Computed values

Compound & Case & Functional & Remark & Carbon 1s ionisation energy referred to the adsorbate-free surface's vacuum level after calibration against a single measured line [eV] \\
\hline
dried a-SiO$_2$ with strained, exposed Si atoms and 1.4 free OH groups per nm² & C atom (in C6H10; bonded to 2 C, and to Si of the surface) of reacted 3-hexyne (inserted into a surface Si-O bond), at a coverage of 0.69/nm² & r2SCAN ΔSCF on r2SCAN+rVV10 geometries & its lab check passed, but had no case like this; one small patch, and a learned potential made the glass; the surface is metastable, as it has a lower form; other products may be lower & 289.28 \\